DFT results

With rVV10, we obtain for SnHgS2 (tin mercury sulfide) (space group Pm) a Hg-site bond length averaged over the 3 nearest neighbours of 2.858 Å.